Computed values

[r2SCAN with HSE06 band edges] crystalline Pt3Hf on amorphous HfO2 with 7 O/nm² between them (remark: a learned potential made the glass; doubtful): hole Schottky barrier = 2.633 eV
[r2SCAN with HSE06 band edges] crystalline V3Ti gate electrode on ZrO2 (remark: a learned potential made the glass; doubtful): hole Schottky barrier = 4.17 eV